Formula, Case, Method, Potential energy gain after 146.8 fs [eV]
Si(111):H (1 H per top Si) after H → F exchange at 5.2 sites/nm², "recoil ejection of SiF from the surface, COM kick to SiF along the outward normal, E_recoil = 7.459 eV, 3 Si-Si bonds to slab, group's Si at depth 1.62 Å from topmost atom, A_cell = 1.15 nm², T = 0 K, one run", r²SCAN molecular dynamics, 6.27